First-principles data

We ran r2SCAN+U on F₆GaInMn [P312] and found that its in-plane (ab) electron effective mass is 0.59 m₀ and its electron effective mass along c is 0.43 m₀.
We ran r2SCAN+U+rVV10 on LiTlMnCl6 [P312] and found that its in-plane (ab) electron effective mass is 0.47 m₀ and its electron effective mass along c is 0.38 m₀.